[r2SCAN] UFe2Al10 (Cmcm): mean atoms-in-molecules (AIM) basin volume for U = 22.0 Å3, mean atoms-in-molecules (AIM) basin volume for Fe = 25.9 Å3, mean atoms-in-molecules (AIM) basin volume for Al = 12.6 Å3
[r2SCAN+rVV10] HgAs2 (C2/m): real dielectric function ε_1(633 nm) = 13, Im(ε) at 633 nm = 22
[r2SCAN] AlCo₃Ti₂ (Cmmm, No. 65): stiffness matrix element C44 = 116 GPa, stiffness matrix element C55 = 114 GPa, stiffness matrix element C66 = 102 GPa
[r2SCAN+U] MoTl₂F₆ (P3̄m1, No. 164): distance between the nearest molybdenum and fluorine atoms = 1.97 Å, distance between the nearest thallium and fluorine atoms = 2.87 Å